DFT results

crystal  theory  remark  Allen-Feldman thermal conductivity at 300 K [W/(m K)]  thermal diffusivity at 300 K [mm²/s]
glassy Si0.66Zr0.22Ba0.12O0.481N0.933  r²SCAN+rVV10  a learned potential made the glass; this method failed its lab check; its conductivities tend to be low  0.773  0.391
glassy 49.6Ta2O5–21.4Bi2O3–15.4ZnO–13.7TiO2 (mol%)  r²SCAN+rVV10  a learned potential made the glass; this method failed its lab check; its conductivities tend to be low  0.610  0.275